First-principles data

Task: estimate the DFT-r2SCAN result for Nb3W (P4/mmm, No. 123).
Answer: density of states within about 0.4 eV of the Fermi level 1.074 states/eV per atom

Task: estimate the DFT (LDA) result for neutral H in an interstitial position in Sn5Si2Ge7 (R3m, No. 160) (calculated in a cell of 42 atoms).
Answer: density of states within about 0.4 eV of the Fermi level 0.165 states/eV per atom

Task: estimate the DFT-r2SCAN result for Ti3IrRhIn3 (P-6, No. 174).
Answer: density of states within about 0.4 eV of the Fermi level 0.527 states/eV per atom

Task: estimate the r2SCAN+rVV10 result for Mn3CoSi4 (R3).
Answer: density of states within about 0.4 eV of the Fermi level 0.483 states/eV per atom, spin polarisation near the Fermi level -48.90 % and largest spin moment on one atom 2.167 μB

Q: What does DFT-r2SCAN give for Mo-site Pd in α-MoB2 (P6/mmm, No. 191) (x_Pd = 6.25%)?
A: The density of states within about 0.4 eV of the Fermi level is 0.428 states/eV per atom.

Task: estimate the DFT-HSE06 result for a neutral B interstitial in ScZnGa5 (P4/mmm) (28-atom cell).
Answer: density of states within about 0.4 eV of the Fermi level 0.295 states/eV per atom

Q: What does DFT (LDA) give for a neutral vacant Pd site in SrMgPd2Ga (I-4m2, No. 119) (calculated in a cell of 25 atoms)?
A: The density of states within about 0.4 eV of the Fermi level is 0.466 states/eV per atom.

Task: estimate the MGGAC result for an isolated sheet of MoVS3Se.
Answer: density of states within about 0.4 eV of the Fermi level 0.517 states/eV per atom

Task: estimate the HSEsol result for La2YGaN (P4/mmm, No. 123).
Answer: density of states within about 0.4 eV of the Fermi level 0.377 states/eV per atom

Q: What does DFT (LDA) give for Hf7Nb13MoW7C21 (R3, No. 146)?
A: The density of states within about 0.4 eV of the Fermi level is 0.354 states/eV per atom.

Q: What does r2SCAN+rVV10 give for Mo substituting for Ru in Ru2CoNi2Al5 (P4/mmm) (1 in 8)?
A: The density of states within about 0.4 eV of the Fermi level is 0.405 states/eV per atom, the spin polarisation near the Fermi level is 8.73 % and the net spin moment of the cell is 4.441 μB.

Q: What does DFT-r2SCAN give for vanadium-site Ca in CsCl-type VRu (x_Ca = 6.25%)?
A: The density of states within about 0.4 eV of the Fermi level is 1.310 states/eV per atom.